Relaxed structures from a DFT study of these cases:
- bis(cyclopentadienyl)dimethylhafnium adsorbed on a full inhibitor layer of butanethiol (bound by BuSH → C4H9S* + ½ H2; 5.7 per nm²) on bare Ru(0001)
- the reaction HfCp2Me2 → C12H15Hf* + H* (by C-H scission; HfCp2Me2 = bis(cyclopentadienyl)dimethylhafnium) at a full inhibitor layer of butanethiol (bound by BuSH → C4H9S* + ½ H2; 5.7 per nm²) on bare Ru(0001)
- the reaction [C4H9S]* + HfCp2Me2 → Me* + [C4H9S]Hf(C5H5)2Me (HfCp2Me2 = bis(cyclopentadienyl)dimethylhafnium) at a full inhibitor layer of butanethiol (bound by BuSH → C4H9S* + ½ H2; 5.7 per nm²) on bare Ru(0001)
- the reaction HfCp2Me2 → Hf(C5H5)Me2* + C5H5* (HfCp2Me2 = bis(cyclopentadienyl)dimethylhafnium) at a full inhibitor layer of butanethiol (bound by BuSH → C4H9S* + ½ H2; 5.7 per nm²) on bare Ru(0001)
- bis(cyclopentadienyl)dimethylhafnium adsorbed on a full inhibitor layer of butanethiol (bound by BuSH → C4H9S* + ½ H2; 5.7 per nm²), less one molecule per cell, on bare Ru(0001)
- the reaction HfCp2Me2 → C12H15Hf* + H* (by C-H scission; HfCp2Me2 = bis(cyclopentadienyl)dimethylhafnium) at a full inhibitor layer of butanethiol (bound by BuSH → C4H9S* + ½ H2; 5.7 per nm²), less one molecule per cell, on bare Ru(0001)
- the reaction [C4H9S]* + HfCp2Me2 → Me* + [C4H9S]Hf(C5H5)2Me (HfCp2Me2 = bis(cyclopentadienyl)dimethylhafnium) at a full inhibitor layer of butanethiol (bound by BuSH → C4H9S* + ½ H2; 5.7 per nm²), less one molecule per cell, on bare Ru(0001)

They can include metastable forms and reference structures, such as a clean host or a free molecule. Learned potentials proposed many of the starting structures, and made any amorphous part.

A slab (C44H88HfRu100S8), relaxed in r2SCAN+rVV10 with the first 50 atoms held:
241
Lattice="13.485 0 0 -6.7425 11.6784 0 0 0 32.5" pbc="T T F"
Ru 0 1.557 6
Ru 2.697 1.557 6
Ru 5.394 1.557 6
Ru 8.091 1.557 6
Ru 10.788 1.557 6
Ru -1.349 3.893 6
Ru 1.348 3.893 6
Ru 4.045 3.893 6
Ru 6.742 3.893 6
Ru 9.439 3.893 6
Ru -2.697 6.229 6
Ru 0 6.229 6
Ru 2.697 6.229 6
Ru 5.394 6.229 6
Ru 8.091 6.229 6
Ru -4.046 8.564 6
Ru -1.349 8.564 6
Ru 1.348 8.564 6
Ru 4.045 8.564 6
Ru 6.742 8.564 6
Ru -5.394 10.9 6
Ru -2.697 10.9 6
Ru 0 10.9 6
Ru 2.697 10.9 6
Ru 5.394 10.9 6
Ru 1.348 0.779 8.126
Ru 4.045 0.779 8.126
Ru 6.742 0.779 8.126
Ru 9.439 0.779 8.126
Ru 12.136 0.779 8.126
Ru 0 3.114 8.126
Ru 2.697 3.114 8.126
Ru 5.394 3.114 8.126
Ru 8.091 3.114 8.126
Ru 10.788 3.114 8.126
Ru -1.349 5.45 8.126
Ru 1.348 5.45 8.126
Ru 4.045 5.45 8.126
Ru 6.742 5.45 8.126
Ru 9.439 5.45 8.126
Ru -2.697 7.786 8.126
Ru 0 7.786 8.126
Ru 2.697 7.786 8.126
Ru 5.394 7.786 8.126
Ru 8.091 7.786 8.126
Ru -4.046 10.121 8.126
Ru -1.349 10.121 8.126
Ru 1.348 10.121 8.126
Ru 4.045 10.121 8.126
Ru 6.742 10.121 8.126
Ru 0.001 1.561 10.245
Ru 5.385 1.555 10.239
Ru 4.04 3.891 10.236
Ru 6.741 3.901 10.242
Ru -0.013 6.227 10.237
Ru 2.685 6.22 10.233
Ru 5.392 6.239 10.229
Ru 8.089 6.232 10.242
Ru -4.049 8.569 10.224
Ru -1.348 8.571 10.243
Ru 1.348 8.579 10.23
Ru 4.048 8.579 10.231
Ru -5.386 10.903 10.248
Ru -2.701 10.898 10.236
Ru 5.383 10.897 10.215
Ru 2.691 1.558 10.252
Ru 8.104 1.55 10.281
Ru 10.785 1.557 10.287
Ru -1.367 3.879 10.258
Ru 1.338 3.892 10.259
Ru 9.451 3.885 10.265
Ru -2.699 6.216 10.253
Ru 6.737 8.558 10.263
Ru 0.003 10.904 10.261
Ru 2.722 10.896 10.282
Ru 1.384 0.797 12.293
Ru 4.046 0.771 12.306
Ru 6.759 0.778 12.319
Ru 12.172 0.783 12.326
Ru 0.001 3.068 12.278
Ru 2.643 3.139 12.35
Ru 5.388 3.111 12.294
Ru 8.064 3.139 12.307
Ru -1.371 5.44 12.309
Ru 1.348 5.445 12.292
Ru 4.034 5.434 12.285
Ru 6.775 5.451 12.285
Ru 9.415 5.45 12.333
Ru 5.426 7.736 12.321
Ru -2.706 7.785 12.298
Ru -0.012 7.752 12.29
Ru 2.698 7.772 12.256
Ru 8.092 7.801 12.316
Ru -1.302 10.114 12.33
Ru 1.311 10.139 12.346
Ru 6.747 10.117 12.275
Ru -4.05 10.169 12.324
Ru 9.472 0.785 12.385
Ru 10.791 3.085 12.396
Ru 4.05 10.095 12.479
C 5.423 10.937 13.92
S -4.062 8.623 14.03
H 12.538 0.368 14.101
S 5.306 1.598 14.053
S -0.294 6.345 14.126
S 3.851 8.375 14.088
S 8.076 4.763 14.203
H 6.346 10.321 14.194
H -0.374 3.697 14.339
S 3.486 4.359 14.262
S 0.008 9.716 14.274
S 10.276 1.719 14.496
H 1.329 1.106 14.619
H 4.738 10.784 14.756
H 7.974 2.111 15.144
H 6.928 6.701 15.088
H 5.932 5.25 15.221
H -5.73 11.173 15.275
H 3.42 2.071 15.372
C -0.391 3.548 15.413
C 6.928 5.658 15.41
H 2.885 6.34 15.42
H -1.475 7.976 15.408
H 6.706 0.138 15.498
C 1.011 0.556 15.526
H 1.567 5.198 15.52
C 4.3 1.474 15.6
C 2.645 5.301 15.611
H -2.211 6.362 15.559
C -1.272 6.919 15.596
H 1.989 8.178 15.57
H 2.698 9.773 15.621
H 3.994 0.429 15.655
C 8.851 1.777 15.7
C 2.936 8.71 15.677
C -0.296 10.791 15.743
C -4.578 8.448 15.796
H 7.832 8.651 15.785
H 1.66 2.906 15.874
H 11.002 4.082 15.855
H -1.378 10.732 15.874
H 8.71 0.726 15.968
H 9.046 7.384 16.003
C 0.676 3.143 16.229
C -1.523 3.761 16.223
H 1.813 0.704 16.255
Hf 12.52 1.349 16.315
H 6.294 9.995 16.511
H -4.039 10.36 16.63
H 9.065 3.673 16.662
H 3.737 10.823 16.654
C 5.011 1.945 16.844
H 5.193 3.022 16.774
H 4.732 8.689 16.848
H -2.788 9.131 16.772
C -3.867 9.298 16.834
H 5.99 1.471 16.898
C 9.132 2.617 16.926
C 7.343 5.489 16.86
H -0.182 5.652 16.92
C -0.516 6.685 16.886
H 3.845 7.214 16.89
H 0.395 7.291 16.898
C 3.719 8.295 16.903
H 3.117 3.725 16.985
C 3.168 4.813 16.956
H 4.234 5.049 17.038
H 8.423 5.654 16.972
H 0.473 9.207 16.984
C 0.398 10.296 17.002
H 1.424 10.673 17.034
H 10.164 2.456 17.225
H 7.154 4.459 17.171
C 5.891 10.722 17.197
C 4.554 11.158 17.263
H 6.801 7.466 17.517
C 0.208 3.078 17.558
C -1.161 3.465 17.555
H 5.528 6.293 17.69
C 6.604 6.43 17.806
H 3.215 2.061 18.033
H 7.24 2.636 17.969
H -2.317 6.451 18.028
H 4.047 0.531 18.131
C 4.213 1.611 18.104
C 8.27 2.332 18.149
H 1.36 5.101 18.06
H 2.437 6.451 18.139
C -1.357 6.974 18.125
C 6.64 11.474 18.132
C 2.41 5.366 18.156
H -1.596 8.041 18.163
C 3.087 8.715 18.23
C -4.386 8.922 18.225
H 8.015 9.071 18.246
H 2.88 9.782 18.228
H -1.359 10.349 18.212
H 6.318 0.135 18.259
C 11.21 0.478 18.26
H 8.229 1.25 18.332
H 2.108 8.241 18.344
C -0.336 10.73 18.263
H -5.78 11.408 18.289
H 0.79 2.795 18.421
H -1.807 3.522 18.418
H -4.234 7.848 18.37
H 10.308 0.963 18.587
C 12.497 0.659 18.802
H 8.911 4.119 19.187
C 6.978 6.211 19.265
H 4.928 8.924 19.337
H -3.835 10.756 19.268
C 4.887 2.064 19.394
H 5.136 3.126 19.351
C 8.793 3.052 19.387
H 8.056 6.304 19.42
C -0.681 6.556 19.425
C 3.973 8.398 19.423
C -3.764 9.672 19.395
C 2.921 4.87 19.5
H -0.535 5.474 19.461
H 0.305 7.016 19.525
H 4.187 7.33 19.491
H -2.708 9.427 19.519
H -0.724 1.36 19.579
H 5.814 1.518 19.576
H 2.783 3.792 19.607
H 3.987 5.075 19.628
H 6.688 5.209 19.596
H 0.407 9.213 19.634
C 0.311 10.298 19.57
H 9.769 2.67 19.698
H 1.313 10.723 19.678
H 6.487 6.934 19.918
H 8.114 2.946 20.236
H 4.24 1.91 20.261
H 2.391 5.357 20.323
H -1.275 6.847 20.295
H -4.272 9.417 20.327
H 3.502 8.705 20.36
H -0.283 10.631 20.425

A slab (C29H66Ru100S7), relaxed in r2SCAN+rVV10 with the first 50 atoms held:
202
Lattice="13.485 0 0 -6.7425 11.6784 0 0 0 32.5" pbc="T T F"
Ru 0 1.557 6
Ru 2.697 1.557 6
Ru 5.394 1.557 6
Ru 8.091 1.557 6
Ru 10.788 1.557 6
Ru -1.349 3.893 6
Ru 1.348 3.893 6
Ru 4.045 3.893 6
Ru 6.742 3.893 6
Ru 9.439 3.893 6
Ru -2.697 6.229 6
Ru 0 6.229 6
Ru 2.697 6.229 6
Ru 5.394 6.229 6
Ru 8.091 6.229 6
Ru -4.046 8.564 6
Ru -1.349 8.564 6
Ru 1.348 8.564 6
Ru 4.045 8.564 6
Ru 6.742 8.564 6
Ru -5.394 10.9 6
Ru -2.697 10.9 6
Ru 0 10.9 6
Ru 2.697 10.9 6
Ru 5.394 10.9 6
Ru 1.348 0.779 8.126
Ru 4.045 0.779 8.126
Ru 6.742 0.779 8.126
Ru 9.439 0.779 8.126
Ru 12.136 0.779 8.126
Ru 0 3.114 8.126
Ru 2.697 3.114 8.126
Ru 5.394 3.114 8.126
Ru 8.091 3.114 8.126
Ru 10.788 3.114 8.126
Ru -1.349 5.45 8.126
Ru 1.348 5.45 8.126
Ru 4.045 5.45 8.126
Ru 6.742 5.45 8.126
Ru 9.439 5.45 8.126
Ru -2.697 7.786 8.126
Ru 0 7.786 8.126
Ru 2.697 7.786 8.126
Ru 5.394 7.786 8.126
Ru 8.091 7.786 8.126
Ru -4.046 10.121 8.126
Ru -1.349 10.121 8.126
Ru 1.348 10.121 8.126
Ru 4.045 10.121 8.126
Ru 6.742 10.121 8.126
Ru 5.391 1.557 10.228
Ru 8.101 1.556 10.246
Ru 10.789 1.568 10.248
Ru -1.354 3.88 10.233
Ru 4.041 3.898 10.244
Ru 6.738 3.901 10.244
Ru 9.454 3.887 10.237
Ru -2.692 6.239 10.247
Ru 0.001 6.23 10.217
Ru 5.396 6.237 10.237
Ru 8.087 6.233 10.241
Ru -4.048 8.57 10.234
Ru 4.05 8.567 10.217
Ru -5.399 10.915 10.245
Ru -2.709 10.91 10.234
Ru 0.005 10.903 10.232
Ru 0.009 1.557 10.268
Ru 2.684 1.561 10.259
Ru 1.351 3.892 10.259
Ru 2.691 6.233 10.254
Ru -1.338 8.549 10.279
Ru 1.341 8.558 10.277
Ru 6.733 8.569 10.258
Ru 2.723 10.895 10.274
Ru 5.38 10.894 10.276
Ru 1.342 0.787 12.306
Ru 4.015 0.762 12.318
Ru 6.77 0.787 12.291
Ru 9.457 0.792 12.304
Ru 12.156 0.802 12.329
Ru -0.006 3.076 12.293
Ru 5.404 3.097 12.299
Ru 8.098 3.127 12.304
Ru 10.837 3.14 12.284
Ru -1.398 5.4 12.289
Ru 1.358 5.449 12.306
Ru 4.044 5.421 12.321
Ru 6.783 5.444 12.301
Ru 9.435 5.447 12.303
Ru -2.727 7.783 12.329
Ru 2.715 7.778 12.313
Ru 5.433 7.762 12.33
Ru 8.065 7.802 12.325
Ru -4.059 10.138 12.312
Ru -1.34 10.131 12.281
Ru 1.339 10.154 12.32
Ru 6.774 10.159 12.29
Ru 2.668 3.145 12.365
Ru 4.061 10.224 12.518
Ru -0.027 7.817 12.568
S 5.435 1.508 13.996
S -0.132 6.015 14.02
S 4.059 8.454 13.996
C 10.737 0.071 14.083
S 8.188 4.657 14.122
S -4.118 8.635 14.069
S -0.063 9.547 14.084
H 9.844 0.776 14.231
H 11.637 0.723 14.31
S 3.604 4.231 14.292
H 3.914 11.105 14.961
H -3.681 11.229 15.067
H 2.33 6.058 15.269
H 6.88 6.326 15.263
H -5.396 11.092 15.31
H -1.836 4.087 15.502
H 7.56 0.492 15.642
H 7.761 2.225 15.634
H 6.321 4.683 15.618
C 2.589 5.05 15.6
C 7.205 5.324 15.552
H 1.672 4.467 15.682
C -0.799 5.945 15.747
H -1.72 6.536 15.724
C 5.727 1.583 15.817
H -1.359 8.583 15.821
C 3.923 8.665 15.815
C -4.305 9.318 15.803
C -0.672 9.429 15.821
C -4.43 10.828 15.762
H -0.169 3.905 16
H 3.114 9.386 15.961
H -1.25 10.343 15.98
C 7.202 1.415 16.116
H 5.329 2.548 16.145
H 5.534 10.071 16.089
H 2.826 1.786 16.21
C -1.068 4.511 16.16
H 3.589 7.696 16.194
H 8.3 8.828 16.226
H 5.118 0.79 16.261
H 5.999 8.389 16.269
H -0.06 6.42 16.4
H -3.422 8.99 16.357
C 5.202 9.107 16.494
H 1.064 8.423 16.584
H 1.153 1.504 16.654
H 8.88 6.008 16.699
C 8.027 5.329 16.825
H 4.258 5.652 16.825
C 0.434 9.282 16.843
H 1.081 10.165 16.803
C 3.344 5.052 16.917
C 2.185 1.336 16.975
H 8.449 4.331 16.999
C -4.279 11.521 17.112
H 3.671 4.033 17.156
H 9.409 0.366 17.39
H 9.527 2.12 17.424
H 11.763 2.245 17.47
H -3.264 11.355 17.496
C 7.506 1.386 17.609
C -1.494 4.397 17.625
H -2.539 4.707 17.729
H 2.166 6.607 17.824
H 6.726 6.722 17.826
C 9.002 1.268 17.86
H 2.341 1.87 17.916
H -4.954 11.079 17.851
C 7.197 5.753 18.033
C 4.984 9.208 18.003
H 6.972 0.551 18.08
H 7.123 2.3 18.081
H 1.565 4.988 18.121
C 2.484 5.584 18.06
C -1.297 2.981 18.156
H 6.374 5.041 18.169
H -0.906 5.094 18.235
H 4.121 9.856 18.197
H -0.232 2.755 18.254
H -0.652 8.162 18.328
C -0.116 9.116 18.258
H 4.711 8.219 18.387
H -0.861 9.898 18.448
H 6.428 10.76 18.424
H 7.08 9.125 18.56
C 6.197 9.742 18.748
H 9.244 1.232 18.925
H 11.721 2.841 19.133
H 8.83 6.573 19.198
H 1.731 8.406 19.152
C 8.023 5.844 19.308
C 0.98 9.183 19.315
H 1.492 10.148 19.279
C 3.202 5.562 19.402
H 4.122 6.152 19.364
H 8.48 4.88 19.546
H 3.479 4.541 19.677
H 6.028 9.765 19.827
H 2.578 5.966 20.201
H 7.414 6.146 20.162
H 0.577 9.053 20.321

A molecule (C15H22HfS), relaxed in r2SCAN+rVV10:
39
C15H22HfS
C -0.962 3.68 -3.208
C -1.674 3.135 -1.977
C -1.39 1.654 -1.748
C -2.097 1.112 -0.516
S -1.801 -0.671 -0.243
H 0.12 3.563 -3.116
H -1.275 3.146 -4.107
H -1.173 4.74 -3.358
H -2.755 3.286 -2.076
H -1.369 3.704 -1.091
H -1.699 1.075 -2.624
H -0.312 1.494 -1.649
H -3.178 1.22 -0.627
H -1.807 1.679 0.371
Hf 0.407 -1.143 0.74
C 1.462 -3.301 1.376
C 0.241 -3.233 2.095
C -0.816 -3.3 1.165
C -0.253 -3.409 -0.131
C 1.152 -3.423 0.003
H 2.453 -3.283 1.803
H 0.14 -3.153 3.166
H -1.869 -3.25 1.392
H -0.805 -3.451 -1.057
H 1.865 -3.489 -0.803
C -0.155 0.767 2.281
C 0.521 -0.206 3.046
C 1.859 -0.279 2.575
C 1.998 0.645 1.519
C 0.752 1.284 1.329
H -1.193 1.039 2.391
H 0.098 -0.775 3.858
H 2.634 -0.92 2.965
H 2.891 0.816 0.94
H 0.533 2.027 0.577
C 1.697 -0.75 -1.067
H 2.745 -1.04 -0.932
H 1.697 0.312 -1.332
H 1.319 -1.303 -1.932
